DFT results

r2SCAN meta-GGA gives Ti<sub>3</sub>BN (Pnma) a total magnetic moment per atom of 0.00 Bohr magnetons per atom.

r2SCAN+rVV10 gives α-cesium orthomolybdate a total magnetic moment per atom of 0.00 Bohr magnetons per atom.

r2SCAN meta-GGA gives InW<sub>3</sub>Te<sub>3</sub> (P6<sub>3</sub>/m) a total magnetic moment per atom of 0.00 Bohr magnetons per atom.

r2SCAN+rVV10 gives Tl<sub>2</sub>S (dithallium sulfide) (Cmce) a total magnetic moment per atom of 0.00 Bohr magnetons per atom.

r2SCAN+rVV10 gives Ca<sub>3</sub>CdO<sub>4</sub> (Cmmm) a total magnetic moment per atom of 0.00 Bohr magnetons per atom.

r2SCAN meta-GGA gives CaRhSn (Pnma) a total magnetic moment per atom of 0.00 Bohr magnetons per atom.

r2SCAN meta-GGA predicts that NaHf2V2Ge2O (P4/nmm) has a total magnetic moment per atom of 0.00 Bohr magnetons per atom.

r2SCAN meta-GGA gives Cu3Se (I-43d) a total magnetic moment per atom of 0.00 Bohr magnetons per atom.

r2SCAN meta-GGA gives BeAl2SiAs4 (I-42m) a total magnetic moment per atom of 0.00 Bohr magnetons per atom.

r2SCAN meta-GGA gives Mo<sub>2</sub>OsB<sub>2</sub> (P4/mbm) a total magnetic moment per atom of 0.00 Bohr magnetons per atom.

r2SCAN+rVV10 gives SrTe (strontium monotelluride) (P6<sub>3</sub>/mmc) a total magnetic moment per atom of 0.00 Bohr magnetons per atom.

DFT (PBEsol) predicts that Ba<sub>2</sub>HfO<sub>4</sub> (I4/mmm) has a total magnetic moment per atom of 0.00 Bohr magnetons per atom.

r2SCAN meta-GGA gives Bi4O9 (R-3m) a total magnetic moment per atom of 0.00 Bohr magnetons per atom.

DFT (PBEsol) predicts that Sc3V7C8 (I4/m) has a total magnetic moment per atom of 0.00 Bohr magnetons per atom.

rev-vdW-DF2 predicts that CsPdBi (P2<sub>1</sub>/m) has a total magnetic moment per atom of 0.00 Bohr magnetons per atom.

r2SCAN meta-GGA predicts that Pd4In3GaSb4 (P-43m) has a total magnetic moment per atom of 0.00 Bohr magnetons per atom.

r2SCAN+rVV10 predicts that HgHfN<sub>2</sub> (R-3m) has a total magnetic moment per atom of 0.00 Bohr magnetons per atom.

r2SCAN meta-GGA gives CsRbY2Ti3O10 (P-1) a total magnetic moment per atom of 0.00 Bohr magnetons per atom.

r2SCANh gives SrTiO<sub>3</sub> (strontium titanium trioxide) (C2/m) a total magnetic moment per atom of 0.00 Bohr magnetons per atom.

r2SCAN meta-GGA gives Sr<sub>3</sub>Ni<sub>3</sub>GeP<sub>2</sub> (Cmc2<sub>1</sub>) a total magnetic moment per atom of 0.00 Bohr magnetons per atom.

r2SCAN+rVV10 predicts that KNa<sub>2</sub>Sb (Fm-3m) has a total magnetic moment per atom of 0.00 Bohr magnetons per atom.

r2SCAN+rVV10 gives ScSiSe<sub>3</sub> (R-3) a total magnetic moment per atom of 0.00 Bohr magnetons per atom.

r2SCAN+rVV10 predicts that ThPS (P4/nmm) has a total magnetic moment per atom of 0.00 Bohr magnetons per atom.

r2SCAN meta-GGA predicts that Fe<sub>2</sub>Co<sub>3</sub>NiAl<sub>2</sub> (Pn-3m) has a total magnetic moment per atom of 1.36 Bohr magnetons per atom.

r2SCAN+D4 gives HfSiTe (hafnium silicon telluride) (P-3m1) a total magnetic moment per atom of 0.00 Bohr magnetons per atom.

r2SCAN meta-GGA predicts that LaWO4 (Cmc21) (remark: the magnetic order is undecided) has a total magnetic moment per atom of 0.03 Bohr magnetons per atom.

r2SCAN meta-GGA predicts that Cu<sub>5</sub>Ge (C2/m) has a total magnetic moment per atom of 0.00 Bohr magnetons per atom.

r2SCAN meta-GGA predicts that Nb<sub>8</sub>SnC<sub>6</sub>As<sub>4</sub> (P2/m) has a total magnetic moment per atom of 0.00 Bohr magnetons per atom.

r2SCAN meta-GGA predicts that La<sub>5</sub>Ni<sub>2</sub>Si<sub>3</sub> (Pm) (remark: the magnetic order is undecided) has a total magnetic moment per atom of 0.03 Bohr magnetons per atom.

r2SCAN meta-GGA predicts that La<sub>3</sub>Fe<sub>4</sub>Si<sub>2</sub>B<sub>2</sub>I (I-4m2) (remark: the magnetic order is undecided) has a total magnetic moment per atom of 0.59 Bohr magnetons per atom.

HSE06 hybrid DFT predicts that PbCu<sub>2</sub>SiS<sub>4</sub> (I-42m) has a total magnetic moment per atom of 0.00 Bohr magnetons per atom.

r2SCAN meta-GGA predicts that ordered LiCuHg<sub>0.5</sub>Zn<sub>0.5</sub>SnS<sub>4</sub> (P-4) has a total magnetic moment per atom of 0.00 Bohr magnetons per atom.